Simulation summary

Cu1 Ge2 Ir1 La1 in I-4m2, (1 0 0) facet, 4.2 Å slab / LDA / work function Φ 4.04 eV
Pd5 Pt1 in C2/m, (1 0 0) facet, 9.0 Å slab / HSE06 / work function Φ 5.42 eV
Pd2Au6Al, (100) film, about 14 Å thick (on the ordered crystal's own axes), with Pt for the outermost Au / vdW-DF3-opt2 / work function Φ 5.42 eV
Ca1 Rh2 Y1 in P4/mmm, (1 1 0) facet, 4.8 Å slab / HSE06 / work function Φ 3.10 eV